Computed values

Task: estimate the DD-r2SCAN result for O_i–H_i in m-HfO2 (spin magnetic moments of 1 and 0 μB in charge states -2 and -3, respectively, metastable in charge state -3) (remark: one charge is never the lowest (negative U); the pair isn't bound at some charges; such values missed their lab check).
Answer: optical ionization energy (vertical) for electron detrapping from charge -3 5.28 eV

Task: estimate the HSE06 hybrid DFT result for H_i–Al_Si in alpha-quartz SiO2 (total magnetization (μB): 1 for q = -1, 0 for q = -2) (remark: one charge is never the lowest (negative U); the pair isn't bound at some charges; such energies were too low in their lab check).
Answer: optical ionization energy (vertical) for electron detrapping from charge -2 4.50 eV and vertical PL energy, valence band hole captured by the defect at q = -2 3.33 eV

Task: estimate the r2SCAN meta-GGA result for the Pt_Zr defect in baddeleyite (ZrO2) (spin magnetic moments of 1 and 0 μB in charge states -3 and -4, respectively, metastable in charge state -4) (remark: one charge is never the lowest (negative U); it has rearranged away from the named sites; such energies were too low in their lab check).
Answer: optical ionization energy (vertical) for electron detrapping from charge -4 1.81 eV

Task: estimate the DD-r2SCAN result for the Pb_Ga defect in beta-Ga2O3 [C2/m] (gallium site having 6 oxygen neighbours, mean distance 2.00 Å, excess of spin-up over spin-down worth 0 μB at charge +1 and 1 μB at charge 0) (remark: one charge is never the lowest (negative U); such values missed their lab check).
Answer: optical ionization energy (vertical) for electron detrapping from charge 0 2.75 eV

Task: estimate the DD-r2SCAN result for Vac_Zr–Vac_O in ordered Hf0.5Zr0.5O2 [Pc] (O position, neighbour shell 1 Hf + 2 Zr averaging 2.11 Å, spin moment 0 μB at q = -2, 1 μB at q = -3) (remark: such values missed their lab check).
Answer: optical ionization energy (vertical) for electron detrapping from charge -3 2.19 eV

Q: What does HISS give for O on N's site in wurtzite AlN [P63mc] (net spin 1 μB at charge 0 and 0 μB at charge -1) (remark: one charge is never the lowest (negative U); such values missed their lab check)?
A: The optical ionization energy (vertical) for electron detrapping from charge -1 is 2.63 eV and the vertical PL energy, valence band hole captured by the defect at q = -1 is 3.99 eV.

Q: What does HSE06 hybrid DFT give for the Sc_Y defect in cubic Y2O3 [Ia-3] (yttrium site having 6 oxygen neighbours, mean distance 2.28 Å, excess of spin-up over spin-down worth 1 μB at charge +1 and 0 μB at charge 0) (remark: the host also self-traps holes; such energies were too low in their lab check)?
A: The vertical optical ionization energy, hole to the valence band, initial charge state +1 is 1.58 eV.

Q: What does HSE06 hybrid DFT give for Vac_In–Mg_In in cubic In2O3 (In sites: CN = 6 to O, d_avg = 2.18 Å, and CN = 6 to O, d_avg = 2.19 Å, M = 3 μB (q = +1), 2 μB (q = 0)) (remark: the same atoms are lower as another defect; the host also self-traps holes; such energies were too low in their lab check)?
A: The vertical optical ionization energy, hole to the valence band, initial charge state +1 is 1.81 eV.

Q: What does HISS give for the Fe_Ti defect in anatase (TiO2) (total magnetization (μB): 4 for q = +2, 3 for q = +1) (remark: the same atoms are lower as another defect; the spin is unsure; a lower electronic state was found; the host also self-traps holes; such values missed their lab check)?
A: The vertical optical ionization energy, hole to the valence band, initial charge state +2 is 2.61 eV.

Task: estimate the HSE06 hybrid DFT result for Vac_Zn–N_O in ZnGaInO4 [P2/m] (no cation disorder, O site with first shell of 2 Ga + 2 Zn at mean distance 1.99 Å, net spin moment 2 μB in charge state +1 and 1 μB in charge state 0) (remark: one charge is never the lowest (negative U); such energies were too low in their lab check).
Answer: optical ionization energy (vertical) for electron detrapping from charge 0 2.05 eV and vertical PL energy, valence band hole captured by the defect at q = 0 0.97 eV

Q: What does DD-r2SCAN give for H_i–N_As in zinc-blende GaAs [F-43m] (total magnetization (μB): 0 for q = +1, 1 for q = 0) (remark: such values missed their lab check)?
A: The optical ionization energy (vertical) for electron detrapping from charge 0 is 0.87 eV, the vertical PL energy, valence band hole captured by the defect at q = 0 is 0.48 eV and the vertical optical ionization energy, hole to the valence band, initial charge state +1 is 1.30 eV.

Q: What does r2SCAN meta-GGA give for N_i–S_C in 4H-SiC [P63mc] (C_h site, net magnetic moment 0 μB at q = +1 and 1 μB at q = 0, not the lowest-energy form but a metastable one at q = 0) (remark: one charge is never the lowest (negative U); such energies were too low in their lab check)?
A: The optical ionization energy (vertical) for electron detrapping from charge 0 is 0.77 eV and the vertical PL energy, valence band hole captured by the defect at q = 0 is 1.83 eV.